DFT results

crystal	space group	system	method	remark	formation energy [eV]
hafnium zinc germanide (HfZn$_{2}$Ge)	P4/mmm, #123	neutral interstitial carbon atom, relative to the pure elements, supercell of 32 atoms	PBEsol	doubtful	1.0
α-aluminum(III) oxide	R$\bar{3}$c, #167	neutral native oxygen interstitial, in the aluminum-rich limit, using a cell of 40 atoms	PBEsol	doubtful: it includes the strain energy of another functional's geometry	8.5
indium aluminum antimonide (In$_{3}$Al$_{5}$Sb$_{8}$)	Pm, #6	neutral aluminum-on-antimony antisite defect (site 8 of 8), relative to the pure elements, supercell of 32 atoms	PET-OMat-S (machine-learned potential)	-	1.5
Ge7 Si1	P$\bar{4}$2m, #111	neutral germanium vacancy (site 1 of 3), -1.5% biaxial (001) strain, 32-atom supercell, Ge-rich conditions	r2SCAN	doubtful: it includes the strain energy of another functional's geometry	3.3
tetragonal SrC2	I4/mmm	neutral C vacancy, 48-atom cell, C-rich	r2SCAN	doubtful	3.3
B3 Ga1 In2 N3 P3	P31m, #157	neutral native phosphorus interstitial, relative to the pure elements, supercell of 36 atoms	optB88-vdW	doubtful: it includes the strain energy of another functional's geometry	4.4
graphite (carbon)	P6$_{3}$/mmc, #194	neutral interstitial oxygen atom, relative to the pure elements, supercell of 36 atoms	rev-vdW-DF2	-	2.3
beta-trisilicon tetranitride	-	neutral native silicon interstitial, in the silicon-rich limit, using a cell of 28 atoms	PET-OMat-S (machine-learned potential)	-	6.2
Ti-Ta-Al compound TiTaAl$_{6}$	Cmmm, #65	neutral titanium vacancy, relative to the pure elements, supercell of 32 atoms	r2SCAN	-	2.4
rh-diindium trioxide	-	neutral oxygen vacancy, in the oxygen-rich limit, using a cell of 40 atoms	r2SCAN	-	4.2
Hf3CN2	P-3m1	neutral Hf vacancy (next to 3 C and 3 N), 24-atom cell, from the pure elements	PBE	-	4.3
TaV$_{2}$ Laves phase	Fd$\bar{3}$m, #227	neutral vanadium vacancy, in the tantalum-rich limit, using a cell of 24 atoms	r2SCAN	-	2.6
Mn2 S1 Se1	R$\bar{3}$m, #166	neutral native sulfur interstitial, relative to the pure elements, supercell of 28 atoms	PBEsol	-	1.2
tungsten molybdenum nitride (WMoN$_{2}$)	P3m1, #156	neutral tungsten vacancy (site 2 of 2), relative to the pure elements, supercell of 32 atoms	MACE-MPA-0 (machine-learned potential)	-	-0.4
scandium titanium nitride (ScTiN$_{2}$)	R$\bar{3}$m, #166	neutral titanium-on-scandium antisite defect, relative to the pure elements, supercell of 28 atoms	PBEsol	-	0.5
Zr-Co compound ZrCo$_{2}$	Fd$\bar{3}$m, #227	neutral interstitial nitrogen atom, in the cobalt-rich limit, using a cell of 24 atoms	SevenNet-0 (machine-learned potential)	-	-0.4